## Ru<sub>2</sub>ZnAl<sub>3</sub> (space group Cmmm)
r2SCAN-L results
calculated band-gap energy: 0.00 eV

## Cd4HgS3Te2 (space group R3m)
Stillinger-Weber (force field) results
lowest zone-center optical phonon frequency (negative if imaginary): 35.27 cm⁻¹